Calculated properties

HSE06 predicts that cubic RbCs2AsF6 [Fm-3m, #225] (under uniaxial strain of +1.6% in the [110] direction) has a calculated band gap of 5.74 eV.

HSE06 gives AgZnInS3 [Cm] a calculated band gap of 1.53 eV.

PBEsol predicts that tetragonal CuCaAsN [P4/nmm, #129] has a ΔHf of -0.53 eV atom⁻¹.

WC gives ZrVMo [P3m1] an average DOS within approximately ±0.2 eV of the Fermi level of 1.207 states/eV per atom and an average vF of 3.154 10⁵ m/s.

PET-OMAD-S (machine-learned potential) predicts that orthorhombic ordered In0.5Ga0.5Sb [Pmm2, #25] has a ΔHf of 0.03 eV atom⁻¹.

optB88-vdW predicts that hexagonal Mo4GeC2Sb [P-6m2, #187] (using the Nb4GeC2Sb cell parameters) has an average DOS within approximately ±0.2 eV of the Fermi level of 0.694 states/eV per atom.

LDA predicts that tetragonal ordered Mg0.5Cd0.5SnSb2 [I-4, #82] has a ΔHf of -0.05 eV atom⁻¹.

PBEsol predicts that rhombohedral SrCaNF [R3m, #160] (remark: doubtful) has a directionally averaged hole effective mass (harmonic mean) of 3.976 m_0.

LDA predicts that trigonal GeSe [P3m1, #156] (using the GeS cell parameters) has a wavenumber of the lowest-lying optical phonon at the Brillouin zone centre (negative if imaginary) of 190.1 cm^-1.

evGW0@PBEsol gives rhombohedral ordered RhBiSe0.75S0.25 [R3, #146] (under uniaxial strain of +1.6% in the [11-20] direction, other dimensions fixed) a calculated band gap of 0.64 eV.

PBEsol predicts that monoclinic Cd5ZnMgTe7 [Cm, #8] (1 GPa) has a cell volume per atom of 32.3 Å³/atom.

r²SCAN+rVV10 gives Co3Ir [P-6m2] a magnetic moment of 1.52 μ_B/atom.

PET-OMAD-S (machine-learned potential) predicts that hexagonal Ti2Te [P63/mmc, #194] (remark: without LO-TO splitting) has a highest phonon wavenumber at q = 0 (without LO–TO splitting) of 328 cm^-1.

r²SCAN gives tetragonal InAgY4 [P4/mmm, #123] a unit cell dimension a of 3.583 angstrom, a lattice parameter c of 13.19 angstrom, a mass density of 5.671 g cm⁻³ and an average distance from each atom to its closest neighbor of 3.204 angstrom.

r²SCAN gives ZrTiHf2O8 [C222] (remark: without LO-TO splitting) a highest phonon wavenumber at q = 0 (without LO–TO splitting) of 836 cm^-1.

SCAN+rVV10 gives triclinic PbInCuTe3Se [P1, #1] (using the CuInSnTe3Se cell parameters) a calculated band gap of 0.00 eV.

r²SCAN predicts that monoclinic V2HfSrO8 [C2/m, #12] has a ΔHf of -3.08 eV atom⁻¹.

PBEsol predicts that Al3PAs2 [P3m1] has a transverse elastic wave velocity in the polycrystal of 3.560 km s⁻¹ and a θD from elastic constants of 420.7 K.

LDA predicts that hexagonal Cu2Ir [P-62m, #189] has a calculated band gap of 0.00 eV.

OFR2 predicts that Na2BaPtO4 [I-4m2] has a calculated band gap of 0.00 eV.

r²SCAN predicts that ScCo3B2 [P6/mmm] (+3% uniaxial strain along [11-20], other dimensions held) has a calculated band gap of 0.00 eV.

PET-OMAD-S (machine-learned potential) predicts that orthorhombic AuPtRhY [Pmmm, #47] has a bulk modulus B0 of 162 GPa.

PBEsol predicts that antiperovskite PdFe3N has an average DOS within approximately ±0.2 eV of the Fermi level of 0.881 states/eV per atom, a spin polarisation near the Fermi level of -56.24 % and a max. atomic spin moment ms of 2.399 μ_B.

PBEsol gives monoclinic ordered Ba1.5Sr0.5MgS3 [Cm, #8] a transverse elastic wave velocity in the polycrystal of 2.340 km s⁻¹ and a θD from elastic constants of 260.7 K.